When H2S adsorbed on AlN(10-10), with one F on each top Al and one H on each top N (coverage 1.08 per nm², intact) is calculated with HSE06-D3//r2SCAN+rVV10 (remark: not checked against measurements), the adsorption energy (negative if bound) is -0.51 eV.

We ran DD-PBE0 on HSE06 geometries on the Cl–H complex (Cl_C–Hᵢ) in 4H-SiC (4H polytype, charge -1, spin 1/2, on the hexagonal site of C, about C1 symmetry, nucleus: Si with 3 C at 1.83 to 1.84 Å, 1 Cl at 2.47 Å and 2 Si at 2.64 Å, with the most spin) (remark: the isotropic part lacks core polarization) and found that its isotropic ²⁹Si hyperfine coupling a is -92.7 MHz and its axial ²⁹Si hyperfine coupling b (A∥ = a + 2b) is -41.5 MHz.